Simulation summary

Task: estimate the r2SCAN+rVV10 result for the band of the antisymmetric N-C stretch of CH3 bonded to N (the higher in wavenumber of 2 such; 2 modes per cell) at the reacting site after the step O-H* + HfCp(NMe2)3 → O-Hf(NMe2)3* + CpH on alpha-cristobalite SiO2 (101) surface carrying 4.9 × 10¹⁴ single silanols/cm² (cell area 1.6 nm²) (remark: not checked against measurements; the product may have lower forms).
Answer: infrared intensity (per cell, field normal to the surface) 25 km/mol